Simulation summary

Within r²SCAN, an O atom (bonded to 2 In and 2 Zn; 3.11 Å from the defect) at an O vacancy holding two H (charge +2; as one H on metal and a hydroxyl; the missing O was bonded to 1 In and 2 Zn; nearest metals Zn at 1.7 Å, In at 2.1 Å, Zn at 2.5 Å, In at 3.4 Å and In at 3.5 Å) in a-In-Zn-O (cation ratio In:Zn = 2:1) (remark: not checked against measurements; a learned potential made the glass; without the cell's charged background, about 0.2 eV higher per unit of positive charge; with the core hole its sign may differ) is found to have an O 1s XPS binding energy shift (initial-state approximation) referenced to the mean of all O sites in the defect-free film of 0.09 eV and an initial-state O 1s core-level shift (CLS) from the same atom's binding energy in the pristine structure of 0.07 eV.
Within r²SCAN, an O atom (bonded to 2 Ga and 1 Zn; 3.05 Å from the defect) at an O vacancy (charge +2; the missing O was bonded to 2 Ga and 1 Zn; nearest metals Ga at 2.3 Å, Ga at 2.5 Å, Ga at 2.6 Å, Zn at 3.1 Å and Ga at 3.4 Å) in amorphous Ga-Zn oxide (Ga:Zn = 2:1) (remark: not checked against measurements; a learned potential made the glass; without the cell's charged background, about 0.2 eV higher per unit of positive charge; with the core hole its sign may differ) is found to have an O 1s XPS binding energy shift (initial-state approximation) referenced to the mean of all O sites in the defect-free film of -0.20 eV and an initial-state O 1s core-level shift (CLS) from the same atom's binding energy in the pristine structure of -0.20 eV.